First-principles data

RPBE on r2SCAN+rVV10 geometries predicts that one Cu atom adsorbed on freestanding graphene with an SW defect (remark: not checked against measurements) has a barrier to pass through the sheet from where it lands of 4.72 eV.
RPBE on r2SCAN+rVV10 geometries gives one Ga atom on free-standing monolayer 1H-MoS2 with two neighbouring empty S columns (remark: not checked against measurements; leaving the opening costs more) a barrier to pass through the sheet from where it lands of 1.76 eV.
HSE06+rVV10 on r2SCAN+rVV10 geometries predicts that single Ni atom on freestanding 1H-phase MoS$_2$ monolayer with both S atoms removed from each of two neighbouring columns (remark: not checked against measurements) has a barrier to pass through the sheet from where it lands of 1.59 eV.
r2SCAN+rVV10 predicts that Co single atom + V_S(top) in free-standing 1T-PtS$_2$ monolayer (remark: not checked against measurements; assumes that the spin changes freely) has a barrier to pass through the sheet from where it lands (from above) of 2.05 eV and a barrier to pass through the sheet from where it lands (from below) of 1.53 eV.
rev-vdW-DF2 on r2SCAN+rVV10 geometries predicts that one Rh atom on suspended graphene with a tetravacancy of one C and its three nearest neighbours, mono-H-terminated at all 6 rim atoms (remark: not checked against measurements; leaving the opening costs more) has a barrier to pass through the sheet from where it lands of 0.41 eV.
r2SCAN+rVV10 predicts that Ga adatom on freestanding h-BN monolayer with one B vacancy and 3 O substituents on its rim (remark: not checked against measurements) has a barrier to pass through the sheet from where it lands of 3.15 eV.
RPBE on r2SCAN+rVV10 geometries gives one rhodium atom on an unsupported hexagonal BN monolayer with a 21.8° tilt boundary of five- and seven-membered rings, with B-B bonds (remark: not checked against measurements) a barrier to pass through the sheet from where it lands (from above) of 3.15 eV and a barrier to pass through the sheet from where it lands (from below) of 2.29 eV.
rev-vdW-DF2 on r2SCAN+rVV10 geometries predicts that single Pd atom on freestanding pristine monolayer SnS$_2$ in the 1T phase (remark: not checked against measurements) has a barrier to pass through the sheet from where it lands of 2.03 eV.
rev-vdW-DF2 on r2SCAN+rVV10 geometries gives free-standing monolayer h-BN with a four-atom hole (one N and its three neighbours) whose 6 rim atoms are O-substituted, plus one adsorbed Ru atom (remark: not checked against measurements; the top is a crossing of two electronic states; assumes that the spin changes freely) a barrier to pass through the sheet from where it lands of 0.93 eV.
r2SCAN+rVV10 gives one Li atom on free-standing monolayer 1H-MoSe2 with two Se vacancies, one in each face and as close as they can be (remark: not checked against measurements) a barrier to pass through the sheet from where it lands of 3.75 eV.
HSE06+rVV10 on r2SCAN+rVV10 geometries gives single Sn atom on freestanding monolayer 1H-MoS$_2$ with a top-and-bottom S pair both substituted by O (remark: not checked against measurements; assumes that the spin changes freely) a barrier to pass through the sheet from where it lands of 4.75 eV.
RPBE on r2SCAN+rVV10 geometries predicts that one Li atom on free-standing pristine monolayer h-BN, at 2% biaxial tension (remark: not checked against measurements) has a barrier to pass through the sheet from where it lands of 6.22 eV.
RPBE on r2SCAN+rVV10 geometries gives Al single atom on defective free-standing 1H-WSe$_2$ monolayer with a four-atom vacancy (1 W + 3 neighbouring Se) cut from the upper side (remark: not checked against measurements; a trap on the path costs more to leave; from below, a trap on the path costs more to leave; leaving the opening costs more) a barrier to pass through the sheet from where it lands (from above) of 0.10 eV and a barrier to pass through the sheet from where it lands (from below) of 0.98 eV.
HSE06+rVV10 on r2SCAN+rVV10 geometries predicts that one Ag atom on free-standing monolayer 1H-WS2 with one S vacancy in the upper face (remark: not checked against measurements) has a barrier to pass through the sheet from where it lands (from above) of 7.17 eV and a barrier to pass through the sheet from where it lands (from below) of 5.63 eV.
HSE06+rVV10 on r2SCAN+rVV10 geometries gives single Pb atom on suspended single-layer 1H-MoS$_2$ with one V_S in the top face (remark: not checked against measurements; assumes that the spin changes freely) a barrier to pass through the sheet from where it lands (from above) of 7.71 eV and a barrier to pass through the sheet from where it lands (from below) of 5.86 eV.
rev-vdW-DF2 on r2SCAN+rVV10 geometries predicts that Rh adatom on a free-standing 1H-MoS$_2$ monolayer with a V_S2 column vacancy (top and bottom S of the same column missing) (remark: not checked against measurements) has a barrier to pass through the sheet from where it lands of 2.68 eV.